Computed values

At the HSE06 on r²SCAN geometries level, a Ga atom (neighbours O at 1.78, 1.80 and 1.86 Å; nearest metal Zn at 2.88 Å; 1.83 Å from the defect) at an O vacancy (charge +1; the missing O was bonded to 1 Ga and 3 Zn; nearest metals Ga at 1.8 Å, Zn at 1.9 Å, Zn at 2.1 Å, Zn at 2.6 Å and Ga at 3.1 Å) in amorphous phase of In-Ga-Zn-O with 1:3:6 cation stoichiometry (remark: not checked against measurements; a learned potential made the glass; this method's Ga and In couplings were 30 to 70% too small in two measured radicals; the isotropic part lacks core polarization; this form is never the stable one in HSE06) shows a ⁶⁹Ga isotropic hyperfine coupling constant of 608 MHz, a gallium-69 principal hyperfine value of least magnitude of 561 MHz, an intermediate-magnitude principal component of the gallium-69 hyperfine interaction of 569 MHz and a largest-magnitude principal value of the ⁶⁹Ga hyperfine tensor of 693 MHz.
According to harmonic transition-state theory on rev-vdW-DF2, the elementary step RhO(acac)* → RhO* + acac* over the Rh(111) slab (acac: acetylacetonate) (remark: this method missed its lab check on barriers; DFT didn't follow the whole path) has a log10(kf/s⁻¹) at 200 °C of -0.5, a log10(kf/s⁻¹) at 300 °C of 2.0, a log10(kf/s⁻¹) at 400 °C of 3.7 and a log10 of the reverse reaction rate per site in s⁻¹ at unit coverages and 300 °C of 8.4.